Calculated properties

| Compound | Symmetry | System | Functional | Remark | Result |
|---|---|---|---|---|---|
| MgHgTe2 | Amm2 | - | TASK | - | hole conductivity effective mass (directional harmonic mean) 0.257 m_0 |
| MnRhCoAl | P-42m | - | HSE06 | - | DOS near EF (about ±0.4 eV) 0.371 states/eV per atom; spin polarisation near the Fermi level -32.99 %; largest atomic spin magnetic moment 3.953 μ_B |
| Sb4N6S | Pnnm | - | PBEsol | doubtful | average high-frequency dielectric constant 7.000; zero-frequency electronic refractive index (directional average) 2.646 |
| Hf2PdPtGe2 | Pmc21 | on the lattice of Nb2PdPtGe2 | HSE06 | - | calculated band gap 0.00 eV |
| NiAg2Cu2Al5 | Cm | - | r²SCAN | - | E_f -0.20 eV/atom |
| CmSi2 | I4_1/amd | - | HISS | - | DOS near EF (about ±0.2 eV) 0.410 states/eV per atom; spin polarisation near the Fermi level -5.08 %; largest atomic spin magnetic moment 6.831 μ_B |
| BaAgTeF | P4/nmm | on the lattice of EuAgTeF | SevenNet-l3i5 (machine-learned potential) | - | elastic tensor component C44 27.25 GPa; Poisson's ratio (Hill) 0.360; vL (polycrystal) 3.672 km/s; transverse sound velocity vt of the polycrystalline aggregate 1.716 km/s; Debye temperature (elastic) 203.1 K |
| MoGa6 | Fm-3m | - | HSE06 | - | mean atomic volume 16.9 Å3/atom |